{"formula": "cubic zinc nickel sulfide ZnNi3S4", "sg": "P-43m, #215", "xc": "DFT-PBEsol", "bulk modulus [GPa]": 52}
{"formula": "Na2ZnBr4", "sg": "Cmmm", "xc": "PET-OMat-S (machine-learned potential)", "bulk modulus [GPa]": 15}
{"formula": "orthorhombic intermetallic TaIr2Co", "sg": "Ama2, #40", "xc": "DFT-HSE06", "bulk modulus [GPa]": 332}
{"formula": "triclinic BeAg2SiTe3S", "sg": "P1, #1", "xc": "MACE-MPA-0 (machine-learned potential)", "bulk modulus [GPa]": 44}
{"formula": "cubic magnesium lanthanum oxide MgLa3O", "sg": "Pm-3m, #221", "xc": "MACE-MPA-0 (machine-learned potential)", "bulk modulus [GPa]": 52}
{"formula": "tetragonal intermetallic ScPt2Cd", "sg": "P4/mmm, #123", "xc": "DFT-r2SCAN", "bulk modulus [GPa]": 153}
{"formula": "tetragonal barium hafnium ruthenium oxide Ba4Hf3RuO12", "sg": "P4/mmm, #123", "xc": "SevenNet-l3i5 (machine-learned potential)", "bulk modulus [GPa]": 157}
{"formula": "orthorhombic intermetallic MoPtCo", "sg": "Cmmm, #65", "xc": "DFT-PBEsol", "bulk modulus [GPa]": 286}
{"formula": "tetragonal iron cobalt silicide Fe3Co4Si", "sg": "I4/mmm, #139", "xc": "MACE-MPA-0 (machine-learned potential)", "bulk modulus [GPa]": 212}
{"formula": "Sc4Li3Zn", "sg": "P4/mmm", "case": "on the lattice of Sc4Pd3Zn", "xc": "MACE-MPA-0 (machine-learned potential)", "bulk modulus [GPa]": 60}
{"formula": "cubic scandium palladium boride Sc2Pd6B", "sg": "Fm-3m, #225", "xc": "SevenNet-0 (machine-learned potential)", "bulk modulus [GPa]": 151}
{"formula": "Cu9In2Ge", "sg": "P4/mmm", "xc": "MACE-MPA-0 (machine-learned potential)", "bulk modulus [GPa]": 114}
{"formula": "monoclinic niobium palladium sulfide Nb2PdS4", "sg": "C2/m, #12", "xc": "DFT-r2SCAN", "bulk modulus [GPa]": 92}
{"formula": "tetragonal ordered Cs0.5Rb0.5MgSb0.75As0.25", "sg": "I4mm, #107", "case": "constrained to the Cs2K2Mg4Sb3As lattice", "xc": "DFT-r2SCAN", "bulk modulus [GPa]": 23}
{"formula": "rhombohedral ordered Sn0.2Ge0.8Se0.4Te0.6", "sg": "R3m, #160", "xc": "PET-MAD-S 1.6 (machine-learned potential)", "remark": "doubtful: it relaxed to a cell whose proportions differ from the given one's by over 8%", "bulk modulus [GPa]": 29}
{"formula": "tetragonal Mn2Ti2CSi2", "sg": "I4/mmm, #139", "xc": "DFT-PBEsol", "bulk modulus [GPa]": 197}